Simulation summary

| crystal | symmetry | case | functional | remark | result |
|---|---|---|---|---|---|
| tetragonal BaAu2InSn | P4/nmm, no. 129 | - | WC | - | D(E) averaged from about 0.2 eV below to about 0.2 eV above EF 0.529 states/eV per atom |
| wurtzite AlN | P63mc | Ir substituting for Al, 1 in 24 | DFT (PBEsol) | doubtful: differences from other cells or methods may come from unequal k-meshes, smearings or other settings | maximum site-projected spin moment 0.833 μB |
| cubic Cs2TlTiCl6 | Fm-3m, no. 225 | Ru incorporated on the Ti sublattice, 1 in 4 | DFT (PBEsol) | doubtful | net spin magnetisation per cell 2 μB |
| Pd3Te2 | Ibam | (010) surface, 16.4 Å film | DFT (PBEsol) | - | surface energy per unit area 0.47 J/m2 |
| trigonal La2Ir(10-10) | P-3m1, no. 164 | 14.6 Å film | MGGAC | - | D(E) averaged from about 0.2 eV below to about 0.2 eV above EF 1.000 states/eV per atom |
| rhombohedral ordered CdSe0.75Te0.25(11-20) | R3m, no. 160 | 6.6 Å film | hybrid DFT (HSE06) | - | mean nearest-neighbour distance 2.630 Å; slab thickness d between the centres of the outermost atoms 5.082 Å; minimum interatomic distance 2.584 Å |
| trigonal NiAuSnSb | P3m1, no. 156 | Cd incorporated on the Sn sublattice, 1 in 9 | DFT (r2SCAN) | - | D(E) averaged from about 0.4 eV below to about 0.4 eV above EF 0.431 states/eV per atom |
| trigonal TaTi2C2Si | P-3m1, no. 164 | neutral B at an interstitial site, 48-atom cell, from the pure elements | MACE-MPA-0 (machine-learned potential) | - | ΔEf 0.48 eV |
| orthorhombic ordered Mg0.5Zn0.5S0.75Se0.25 | Amm2, no. 38 | - | DFT (PBEsol) | - | ΔHf -1.05 eV/atom |
| orthorhombic PbZn3SSe3 | Pmm2, no. 25 | - | DFT (r2SCAN) | - | ΔHf -0.69 eV/atom |
| orthorhombic La2Cu2Ga | Immm, no. 71 | - | DFT (PBEsol) | without LO-TO splitting | ω_max(Γ) 188 1/cm |
| Cs2SnCl4Br2 | I4/mmm | neutral Cl interstitial, 36-atom cell, from the pure elements | hybrid DFT (HSE06) | doubtful: it includes the strain energy of another functional's geometry | ΔEf 1.53 eV |